Simulation summary

Ga12Te9SeS2 [P31m] by HSE06+D3(BJ)-ATM (remark: doubtful: it includes the strain energy of another functional's geometry) -> energy of mixing from Ga4Te3Se and Ga4Te3S in the P3m1 structure -1.007 meV/atom